compound; symmetry; case; functional; calculated band gap [eV]
orthorhombic WTeO6; Cmmm; -; PBE0@PBE; 3.57
tetragonal SrZrN2; I-42d; under 4.5 GPa pressure; r2SCAN; 2.69
monoclinic Fe2CoNiB4; Pm; ordered, space group Pm; TM; 0.00
monoclinic Zr2NiGeSi; C2/m; (001) plane strained biaxially by +2.4%, remaining dimensions unchanged; HSE06; 0.00